r²SCAN gives V3Zn6Al2Ga (space group C2/m, #12) a formation energy of -0.2 eV per atom.
PBEsol predicts that Ti2Ru3Sb2 (space group R3m, #160) has a formation energy of -0.6 eV per atom.
r²SCAN predicts that TaIr5 (space group Cmmm, #65) has a formation energy of -0.5 eV per atom.
PBEsol+D3(BJ) gives In2C (space group P6_3/mmc, #194) a formation energy of 0.8 eV per atom.
PBEsol gives V6AlZn (space group Pm-3, #200) a formation energy of -0.1 eV per atom.
r2SCAN+rVV10 gives ordered TiNiGe0.5Si0.5 (space group R3m, #160) a formation energy of -0.8 eV per atom.
HSE06 predicts that ordered K0.5Rb0.5MgAgTe2 (space group C222, #21) has a formation energy of -0.9 eV per atom.
PET-OMat-S (machine-learned potential) predicts that In5AlN6 (space group P-4m2, #115) has a formation energy of -0.2 eV per atom.
r²SCAN predicts that Li2SrSnTe2Se2 (space group Fmm2, #42) has a formation energy of -1.2 eV per atom.
rVV10 predicts that V3Se2 (space group I4/mmm) has a formation energy of -0.5 eV per atom.
PBEsol+SOC predicts that Rb2GeCl5Br (space group I4mm, #107) (remark: doubtful: it includes the strain energy of another functional's geometry) has a formation energy of -1.4 eV per atom.
RPA@r2SCAN gives germania (GeO2) (space group Fm-3m, #225) a formation energy of -1.1 eV per atom. Measurements on GeO2 (phase not stated) find a formation enthalpy of -580 kJ/mol (298 K).
HSE06 predicts that Pt2PdSi (space group Fmmm) has a formation energy of -0.7 eV per atom.
r²SCAN predicts that NbCdI4 (space group C2/m, #12) (remark: doubtful: it includes the strain energy of another functional's geometry) has a formation energy of -0.6 eV per atom.
r²SCAN gives Pt7Ni (space group Fm-3m, #225) a formation energy of 0.0 eV per atom.
HSE06 gives ordered Cd0.6Mg0.4S0.2Te0.8 (space group R3m, #160) a formation energy of -0.8 eV per atom.
SCAN gives ordered AgAlS1.5Se0.5 (space group C2, #5) (remark: doubtful: it includes the strain energy of another functional's geometry) a formation energy of -0.9 eV per atom.
PET-OMat-S (machine-learned potential) gives NbW3CN3 (space group P3m1) a formation energy of -0.4 eV per atom.
PET-OMAD-S (machine-learned potential) gives ordered La2S2Te0.5Se0.5 (space group C2/m, #12) a formation energy of -1.9 eV per atom.
rVV10 gives CaAgSeCl (space group R-3m, #166) a formation energy of -1.5 eV per atom.
r²SCAN predicts that Rh2NiAl3 (space group P4/mmm) has a formation energy of -1.0 eV per atom.
PBEsol gives ordered Mg0.4Zn0.6S0.4Te0.6 (space group Imm2, #44) a formation energy of -0.7 eV per atom.
PBEsol gives TbGeBi (space group Cmcm, #63) a formation energy of -0.6 eV per atom.
PBEsol gives LaPdIn3 (space group I4mm, #107) a formation energy of -0.6 eV per atom.